Calculated properties

ScInAl2O6 (space group R3)
functional: DFT (r2SCAN)
remark: doubtful: it includes the strain energy of another functional's geometry
alloy formation enthalpy from the R3c parent compounds InAlO3 and ScAlO3: 3.949 meV per atom